Compound	Symmetry	Case	Theory	Remark	Result
vanadium aluminum carbide (V2AlC)	P6_3/mmc	-	optB86b-vdW on r2SCAN geometries	-	formation enthalpy (against diamond) -0.6 eV per atom
aqueous-phase hydrolysis of the Hf-O linkage by water in the Hf(OH)2F-OHf(OH)3 cluster representing HfO2	-	3 further explicit waters, in pure water, hydrolysis	B3LYP-D4/C-PCM	this method missed its lab check; the metal has fewer neighbors than in many solids, so may react far more easily than its film; the metal may hold too few waters; ωB97M-V's barriers on metals are below measured ones; forms with a further bridge, which can be much lower, were left out	Gibbs free energy rise ΔG (25 °C, between the two barrier-defining points of ωB97M-V) 50.9 kJ/mol
amorphous multicomponent oxide with In, Ga and Zn cations in a mole ratio of 4:2:3	-	O atom (bonded to 1 In, 1 Ga and 1 Zn; 3.06 Å from the defect) at interstitial H (charge -1; as H on metal; nearest metals In at 1.9 Å, Ga at 2.0 Å, Ga at 2.1 Å, Ga at 2.8 Å and Zn at 3.4 Å)	HSE06 on r2SCAN geometries	such values missed their lab check; a learned potential made the glass; usually not the lowest form at this charge	electric quadrupole coupling constant C_Q of the O-17 nucleus 5.11 MHz
Sc-doped polar orthorhombic Hf0.5Zr0.5O2 (Pca2₁) with Sc on 6.25% of cation sites and charge-compensating vacancies on 1.56% of O sites	-	clamped to the polar phase's (111) plane at 0% biaxial strain, in its own lowest orientation, one quasi-random Hf15Zr15Sc2O63 cell	HSE06 on r2SCAN+rVV10 geometries	not checked against measurements	calculated bandgap (counting any defect levels) 5.0 eV